Calculated properties

Q: What does r2SCAN give for an O atom (bonded to 2 In and 2 Ga at 1.93 to 2.20 Å) in amorphous In-Ga oxide (In:Ga = 2:1) (defect-free, quenched sample 5) (remark: such values missed their lab check; a learned potential made the glass)?
A: The C_Q(¹⁷O) is 1.34 MHz and the asymmetry ηQ of the quadrupole coupling tensor is 0.58.

Task: estimate the r²SCAN on HSE06 geometries result for the Ti–F complex (Ti(Hf)–F(O)) in hafnium(IV) oxide (HfO2) in Pca2_1 (charge +2, spin 1/2, on the O site with 3 Hf at a mean 2.10 Å, about C1 symmetry, nucleus: Hf with 7 O at 2.11 to 2.22 Å, 2.16 Å from the atom with the most spin) (remark: the electron may be partly the host's own).
Answer: spin-up minus spin-down electron count in the atom's Voronoi cell -0.008 electrons

Task: estimate the rev-vdW-DF2 result for cyclo[CH(SiH)CHCHCHCH]* ⟶ (Cp)* + SiH* on CoSi2(110) with mixed Co/Si termination (remark: not checked against measurements).
Answer: reaction energy with each species adsorbed separately -0.42 eV

Task: estimate the HSE06 (partly with r²SCAN force constants) + T-matrix and Boltzmann transport result for a B atom occupying a P lattice site in ZB indium monophosphide (neutral, 2 unpaired electrons, 1e20 defects/cm³) (remark: the same calculation in r2SCAN missed its lab check; leaves out scattering by the defect's spin or reorientation; rough, as its electronic state depends on the k-points).
Answer: reduction in lattice thermal conductivity at 300 K 77 % and 1/κ_defective − 1/κ_pristine at 300 K 47 m K/kW

Task: estimate the RPBE//rev-vdW-DF2 result for SiCl4(ad) → SiCl3(ad) + Cl(ad) on Co/Si-terminated CoSi(100) precovered with 20.5 × 10¹⁴ Co atoms/cm² (1.17 nm² cell) (remark: further bonds break past the saddle; the reactant is unbound in this method, so this means little).
Answer: activation energy (Ea) relative to the adsorbed reactant state 0.57 eV

Q: What does rev-vdW-DF2 give for AlH(N(CH3)3)* → Al(N(CH3)3)* + H* on the Al/Ru-terminated RuAl(110) surface?
A: The stretched Al-H bond length in the TS geometry (bond breaking) is 2.44 Å, the rigid-slab imaginary frequency at the first-order saddle point, given as a positive number is 342 cm^-1, the q_Bader(ads) at the TS is 1.26 e and the ZPE difference between transition state and initial state is -0.04 eV.

Q: What does HSE06 give for the vacancy–Be complex (V(N)–Be(Al)) in wurtzite aluminium nitride in P6_3mc (net spin 0 μB at charge 0 and 1 μB at charge -1) (remark: such values missed their lab check)?
A: The ΔE_rel at q = 0, initial geometry q = -1 is 0.83 eV, the electron–phonon coupling strength (Huang–Rhys factor) in charge state 0, from the geometry of charge state -1 is 15, the ħω_eff, charge state q = 0, along the 0/-1 configuration coordinate is 47 meV, the ΔE_rel at q = -1, initial geometry q = 0 is 0.79 eV, the electron–phonon coupling strength (Huang–Rhys factor) in charge state -1, from the geometry of charge state 0 is 14 and the ħω_eff, charge state q = -1, along the 0/-1 configuration coordinate is 48 meV.

Task: estimate the RPBE//r²SCAN+rVV10 result for the reaction Sn(OCH3)* + F* + CH3OH(g) → Sn(OCH3)2* + HF(g) at a top Sn atom (originally bonded to 5 O and 1 F) on fluorinated rutile SnO2(110), with 9.3 F per nm² (1.29 nm² cell) (remark: not checked against measurements; a state may be metastable; its electronic state is in doubt; sensitive to the slab's thickness).
Answer: reaction energy of ligand uptake 2.21 eV

Q: What does r²SCAN+rVV10//rev-vdW-DF2 give for the Ir(100) surface reaction Ir(cyclo[CCH2CH2CHCHCH2CH2CH])(MeCp)* → Ir(MeCp)* + cyclo[CCH2CH2CHCHCH2CH2CH]* (remark: this method puts whole depositions too far uphill; an adsorbate's ring lies on the surface, and has nearly left its metal)?
A: The reaction energy with each species adsorbed separately is -0.45 eV.

Q: What does HSE06 give for Be on Ga's site next to In on Ga's site in beta-Ga2O3 in C2/m (charge 0, spin 1/2, on the Ga site with 4 O at a mean 1.84 Å and the Ga site with 6 O at a mean 2.00 Å, about C1 symmetry, nucleus: Be with 4 O at 1.61 to 1.84 Å, part of the defect, 1.84 Å from the atom with the most spin)?
A: The ⁹Be hyperfine tensor principal value of least absolute size is 0.53 MHz, the middle in absolute value of the three ⁹Be principal hyperfine couplings is 3.99 MHz and the largest-magnitude principal ⁹Be hyperfine value is 4.22 MHz.

Task: estimate the r²SCAN on r²SCAN+rVV10 geometries result for an N atom (in a molecule with no bond to the surface; bonded to 2 C and Si; accepting an H bond from O) of intact adsorbed SiH3(NEt2) on α-cristobalite SiO2(101) slab with single (Q3) silanols at a coverage of 4.9 nm⁻² (coverage 0.61 per nm²).
Answer: ground-state q_Bader(N) -1.52 e, q_Bader(N) with the core hole (hole charge included) -1.33 e and ΔN_Bader of the adsorbate (core-hole state minus ground state, overestimates charge transfer) 0.10

Q: What does DD-PBE0 on HSE06 geometries give for a vanadium atom occupying a Si lattice site next to a Sc atom occupying a Si lattice site in 4H-carborundum (4H polytype, charge -1, spin 1/2, on the quasi-cubic site of Si and the quasi-cubic site of Si, about C1 symmetry, nucleus: Si with 4 C at 1.83 to 1.91 Å, 3.09 Å from the atom with the most spin)?
A: The spin-up minus spin-down electron count in the atom's Voronoi cell is 0.007 electrons.

Q: What does optB86b-vdW on r²SCAN geometries give for interstitial Be (Be(i)) diffusion in tantalum(III) nitride (TaN) in P-62m (remark: not checked against measurements)?
A: The migration energy along [001] is 0.94 eV and the activation energy for migration in three dimensions is 2.04 eV.

Q: What does ωB97M-V/SMD//B3LYP-D4 give for the second saddle point for aqueous scission of the Si-N bond in Si(NH2)3-N(SiH3)2 by HF2⁻ in the presence of NH4⁺ (silicon nitride cluster model) (3 further explicit waters, etchant at 1 mol/L, its parts already together, associative path; at this point: H transfer)?
A: The Wiberg bond order (WBO) of the silicon–nitrogen bond to the leaving group is 0.70, the IAO atomic charge at the Si centre is 1.76 e and the IAO atomic charge on the departing N atom is -1.33 e.

Task: estimate the r2SCAN result for a Ga atom (bonded to 4 O; 3.68 Å from the defect) at an O vacancy (charge +2; the missing O was bonded to 3 Ga; nearest metals Ga at 2.5 Å, Ga at 3.3 Å, Zn at 3.3 Å, Zn at 3.4 Å and Ga at 3.5 Å) in amorphous Ga-Zn oxide (Ga:Zn = 2:1) (remark: not checked against measurements; a learned potential made the glass; includes a lasting rearrangement of the glass; without the cell's charged background, about 0.2 eV higher per unit of positive charge; with the core hole its sign may differ).
Answer: initial-state Ga 1s binding energy relative to the average for gallium in the defect-free film -0.07 eV and ΔEB(Ga 1s, initial state) with respect to the same site in the defect-free cell -0.04 eV

Task: estimate the ωB97X-D3(BJ) result for the transition state of the gas-phase protolysis InCp + CH3CH2OH → In(CH3CH2O) + CpH (singlet path).
Answer: d(H–C) of the forming bond 1.31 Å and Mayer bond index for the forming H-C bond 0.58

Task: estimate the RPBE on rescaled r²SCAN geometries result for the Pt-N complex (substitutional Pt and off-center substitutional N on two Ni sites) in nickel monosilicide (NiSi) in Pnma (MnP type structure, 96-site supercell) (remark: not checked against measurements; may include binding to the vacancy beside N).
Answer: binding energy of the lowest-energy configuration found (positive = attractive) 0.309 eV

Q: What does r²SCAN ΔSCF on r²SCAN+rVV10 geometries give for an Al atom (in C4H10Al; bonded to 2 C, and to 2 O of the surface) of reacted AlEt3 (split into C4H10Al (on O) and C2H5 (on Zn)) on hydroxylated w-ZnO(0001) with a bridging OH coverage of 5.6 nm⁻² (coverage 0.92 per nm²) (remark: not checked against measurements; the slab has an unscreened polarization field; other products may be lower)?
A: The Al 2p3/2 core-level shift (CLS) referenced to Al with 3 bonded C neighbors in the isolated AlEt3 molecule is -2.51 eV, the initial-state part of the Al 2p3/2 shift (relative to Al bonded to 3 C in gaseous AlEt3) is -1.37 eV and the final-state (screening) part of the Al 2p3/2 shift (relative to Al bonded to 3 C in gaseous AlEt3) is -1.14 eV.

Task: estimate the HSE06 on r²SCAN+rVV10 geometries result for polar orthorhombic (Pca21) HfO2 with Cr on 12.5% of the cation sites and compensating vacancies on 3.12% of the O sites (stress-free, one quasi-random Hf28Cr4O62 cell, uniform polarization reversal with oxygen crossing the cation planes, through Pbcm) (remark: includes an atom's hop to another site).
Answer: calculated energy band gap (at the transition state) 3.78 eV

Task: estimate the harmonic transition-state theory on r²SCAN+rVV10//rev-vdW-DF2 result for the reaction Rh(C2H4)2(Cp)* → Rh(C2H4)2* + (Cp)* on Rh(111) precovered with 1.3 (Cp) per nm² (1.57 nm² cell) (remark: the same calculation in rev-vdW-DF2 missed its lab check on clean surfaces' barriers; the path may rise further; only an estimate, as no saddle converged; the slab's lower magnetic state isn't used; may be too fast, as any rise to the separated fragments isn't counted).
Answer: log10 of the forward rate coefficient in s⁻¹ at 200 °C 7.6, log10 of the forward rate coefficient in s⁻¹ at 300 °C 8.6 and log10 of the forward rate coefficient in s⁻¹ at 400 °C 9.3

Q: What does r²SCAN with HSE06 band edges give for interstitial Au in zinc-blende BP in F-43m (remark: a lower state may be missing)?
A: The ZPL (h⁺ capture at q = 0) is 1.44 eV, the lattice reorganization energy λ (h⁺ capture, initial q = 0) is 0.37 eV, the average phonon energy for hole capture in charge state 0 is 31 meV, the HR factor S, lower limit (h⁺ capture, charge state 0) is 11.9, the crossing-point barrier for nonradiative multiphonon hole capture by the center in charge state 0 is 0.77 eV and the FWHM at 300 K of the luminescence from hole capture by a centre of charge 0 is 0.34 eV.

Q: What does HISS give for the H–Mg complex (H(i)–Mg(Al)) in alpha-aluminum(III) oxide in R-3c (net spin 1 μB at charge +1 and 0 μB at charge 0, in a metastable form at charge +1) (remark: one charge is never the lowest (negative U); such values missed their lab check)?
A: The vertical luminescence energy for conduction-band electron capture, initial defect charge +1 is 6.80 eV and the E_opt (vertical), hole photoionization to the valence band from charge +1 is 2.65 eV.

Q: What does r2SCAN give for W substituting for Al at the coincidence interface of Al-terminated θ-CuAl2(001) with O-terminated α-quartz SiO2(0001) (substituting for Al 3.2 Å from the interface plane, one solute atom per 1.08 nm², matched at 3:5 surface cells, rotated by 15°, SiO2 strained by 3.5% and -0.4%) (remark: not checked against measurements; an idealized interface, with no sites tried inside the SiO2; the partner has distorted)?
A: The segregation energy relative to a substitutional site in bulk CuAl2 (negative = favorable segregation) is -0.13 eV.

Task: estimate the dielectric-dependent r²SCAN hybrid on r²SCAN geometries result for substitutional Sb on the As site at the Ga core of the Lomer edge dislocation in gallium monoarsenide (GaAs) in F-43m (Burgers vector 1/2⟨110⟩, line along ⟨110⟩, glide plane (001), core structure: 5/7 ring, one defect per 16.0 Å of line) (remark: the same calculation in r2SCAN missed its lab check in Si; the crystal between the cell's cores is strongly sheared).
Answer: binding energy to the dislocation in charge state 0 (positive = attractive) 0.77 eV